Simulation summary

r2SCAN+rVV10 gives the reaction Ru(EtCp)(dmpd) → Ru(EtCp)* + dmpd* (Ru(EtCp)(dmpd) = (2,4-dimethylpentadienyl)(ethylcyclopentadienyl)ruthenium) at a full inhibitor layer of bis(dimethylamino)dimethylsilane (bound by SiMe2(NMe2)2 → SiC4H12N* + C2H6N*; 1.1 per nm²), less one molecule per cell, on clean TiN(100) surface (1.78 nm² cell) (remark: not checked against measurements; from a constrained structure, not a true saddle; its electronic state is in doubt) a ΔE‡ (from the adsorbed state) of 2.46 eV.

RPBE//r2SCAN+rVV10 predicts that the etch step (*GeH)(*Si)2SiH + HCl(g) → (*GeH)(*Si)SiHCl + *SiH (HCl breaking the Si-Si back bond) on hydrogen-passivated Si0.5Ge0.5(100)-2×1 surface with a single H bonded to every dimer atom (at the Si that starts bonded to H at 1.49, Si at 2.35, Si at 2.36 and Ge at 2.46 Å, whose 2.36 Å bond breaks, 1.22 nm² cell) (remark: r2SCAN+rVV10 missed its lab check on barriers; a lower path may exist; one random arrangement of the alloy) has an intrinsic activation barrier (referenced to the adsorbed reactants) of 1.61 eV, a relative TS energy (separated reactants = 0) of 1.77 eV, an E_a (reverse) of 1.64 eV and an effective barrier (largest energy rise from an earlier to a later state along the pathway) of 1.77 eV.

ωB97M-V//r2SCAN+rVV10 predicts that the reaction C4H10O3P* + H* → C4H10 + HO3P* at a full inhibitor layer of butylphosphonic acid (bound by BuPO3H2 + OH* → PC4H10O3* + H2O; 5.4 per nm²) on amorphous Al2O3 surface with an OH density of 7.2 nm⁻² (1.11 nm² cell) (remark: r2SCAN+rVV10 missed its lab check on layers' densities and losses; a higher saddle may lie on the way; one patch of a glass that a learned potential made; other bonds change too; the slab has a lower form) has an activation barrier of 3.27 eV.

r2SCAN+rVV10 gives the reaction C7H5O2* + H* → PhCOOH at a full inhibitor layer of benzoic acid (bound by PhCOOH + NH2* → C7H5O2* + NH3; 4.3 per nm²) on amorphous Si3N4 with surface densities of 4.3 NH2 and 4.3 NH per nm² (1.16 nm² cell) (remark: this method missed its lab check on layers' densities and losses; its edge-sharing tetrahedra may be unusually reactive; one patch of a glass that a learned potential made; the saddle may be that of another motion; the slab has a lower form) an activation barrier of 2.51 eV.

r2SCAN+rVV10 gives the etch step *Ga + *OH + HI(g) → *Ga-I + H2O(g) (HI turning OH into H2O) on GaN(10-10) with each topmost Ga capped by one OH and each topmost N by one H (0.99 nm² cell) (remark: not checked against measurements; a higher saddle may lie on the way; no saddle was found) a ΔE‡ relative to the initial state of the path of 0.43 eV and an overall E_a (max. rise from any state to a later one, incl. desorption) of 0.43 eV.

rev-vdW-DF2//r2SCAN+rVV10 predicts that the reaction SiH4(g) → SiH3* + H* (dissociative adsorption; SiH3 goes to the In adatom and H to the In rest atom) at an adatom and the nearest rest atom (bare In and bare In) on clean InN(0001) surface with indium adatoms in a (2×2) arrangement (1.30 nm² cell) (remark: r2SCAN+rVV10 missed its lab check on barriers; other bonds change too) has a transition-state energy relative to the adsorbed state of 0.27 eV, an energy barrier of the reverse step of 0.50 eV and an overall reaction barrier, maximum energy rise from any state to a subsequent state of 0.27 eV.

r2SCAN+rVV10 gives the etch step (*O)2SiF2 + HF(g) + H2O(g) → (*O)SiF3 + *OH + H2O(g) (HF breaking the Si-O back bond, with H2O as the proton's relay; once the site has reacted with 1 HF) on α-cristobalite SiO2(101) with a single-silanol density of 4.9 × 10^14 cm⁻² (1.63 nm² cell) (remark: this method missed its lab check on barriers; the saddle may be that of another motion) a ΔE‡ relative to the adsorbed state of 0.79 eV, a transition-state energy vs. reactants at infinite separation of -0.53 eV, a barrier for the reverse step, starting from the adsorbed products of 0.54 eV and an overall activation barrier including product desorption (maximum energy increase from any state to a subsequent one) of 0.90 eV.

rev-vdW-DF2//r2SCAN+rVV10 predicts that the etch step NF3(g) → F (on 3 Mo) + NF2 (on 1 Mo) (NF3 breaking its N-F bond) on pristine Mo(110) surface (1.12 nm² cell) (remark: not checked against measurements) has a ΔE‡ relative to the adsorbed state of -0.03 eV, a transition-state energy vs. reactants at infinite separation of -0.43 eV, an E_b,rev of 3.70 eV and an overall activation energy, taken as the largest climb from any state to a later one of 0.00 eV.

RPBE//r2SCAN+rVV10 gives the reaction GeH4(g) → GeH3* + H* (dissociative adsorption) at the two atoms of one dimer (bare Si and bare Si) on Cl-terminated Si(001)-(2×1) except at the reaction site (2.36 nm² cell) (remark: r2SCAN+rVV10 missed its lab check on barriers) a transition-state energy relative to the adsorbed state of 0.28 eV, a saddle-point energy relative to the separated reactants of 0.20 eV and an energy barrier of the reverse step of 1.99 eV.

rev-vdW-DF2//r2SCAN+rVV10 predicts that the reaction O-H* + O-HfCl3* → (O)2HfCl2* + HCl (later ligand exchange; following O-H* + HfCl4 → O-HfCl3* + HCl; the grafted Hf is bonded to two O and one OH of the surface) on hydroxylated monoclinic ZrO2(-111) surface with a bridging OH density of 4.5 nm⁻² (1.33 nm² cell) (remark: r2SCAN+rVV10 missed its lab check on barriers; the saddle may be that of another motion) has an activation energy of 1.52 eV, a ΔE‡_rev (adsorbed products) of 0.10 eV and an effective energy barrier including the desorption step (largest climb from any state to any later state) of 2.00 eV.

r2SCAN+rVV10 gives the reaction SiH3Me → SiH2Me* + H* (SiH3Me = methylsilane) on Ge(100)-2×1:H, with a single H on every dimer atom (1.28 nm² cell) (remark: this method missed its lab check on barriers) a ΔE‡ (from the adsorbed state) of 1.89 eV and an E_TS − E(separated reactants) of 1.63 eV.

RPBE//r2SCAN+rVV10 predicts that the reaction O-H* + Hf(NMe2)4 → O-Hf(NMe2)3* + HNMe2 (first ligand exchange) on OH/H-terminated GaAs(110), with one OH per surface Ga and one H per surface As (1.35 nm² cell) (remark: r2SCAN+rVV10 missed its lab check on barriers; a barrierless path may exist; a lower path may exist) has a transition-state energy relative to the adsorbed state of 0.04 eV, a saddle-point energy relative to the separated reactants of 0.88 eV, a ΔE‡_rev (adsorbed products) of 0.78 eV and an effective energy barrier including the desorption step (largest climb from any state to any later state) of 0.88 eV.

r2SCAN+rVV10 gives the reaction BuPO3H2 → O2P(OH)Bu* + H* (by O-H scission; BuPO3H2 = butylphosphonic acid) on bare Ru(0001) (1.01 nm² cell) (remark: this method missed its lab check on barriers) a ΔE‡ (from the adsorbed state) of 0.26 eV and an E_TS − E(separated reactants) of -1.52 eV.

r2SCAN on r2SCAN+rVV10 geometries predicts that the reaction Hf-O + NH3 → Hf-NH2 + H-O of one molecule with one Hf-O bond in vitreous HfO2 (at one 2.2 Å bond picked as typical, with the attacked Hf bonded to 6 O, and the leaving O to 4 Hf at angles of 99°, 102° and 105° to the bond) (remark: barely checked against measurements; a learned potential made the glass; other bonds change too; probably about 0.2 eV too low, to judge by coupled cluster on molecules; the search is unsure in glasses with a metal; includes the molecule's move from another atom, where it may react more easily; the attacked bond doesn't fully break) has an activation energy relative to the molecule's lowest-energy state next to the bond of 3.09 eV.

ωB97M-V//r2SCAN+rVV10 with a CCSD(T) cluster correction gives the reaction C2H4(g) → C2H4* (addition to dangling bonds; one C atom bonds to the bare site) at a bare C atom on 4H-SiC(000-1) that is otherwise covered with H (a neighbouring C bears H, 0.98 nm² cell) (remark: r2SCAN+rVV10 missed its lab check on barriers) a transition-state energy relative to the adsorbed state of 0.18 eV, a saddle-point energy relative to the separated reactants of -0.04 eV, an energy barrier of the reverse step of 0.87 eV and an overall reaction barrier, maximum energy rise from any state to a subsequent state of 0.18 eV.

ωB97M-V//r2SCAN+rVV10 predicts that the reaction O-H* + O-HfCl3* → (O)2HfCl2* + HCl (later ligand exchange; following O-H* + HfCl4 → O-HfCl3* + HCl; the grafted Hf is bonded to one O and one OH of the surface) on amorphous InGaZnO4 surface with an OH density of 6.9 nm⁻² (1.16 nm² cell) (remark: r2SCAN+rVV10 missed its lab check on barriers; a higher saddle may lie on the way; no saddle was found; one patch of a glass that a learned potential made) has an activation energy of 1.50 eV.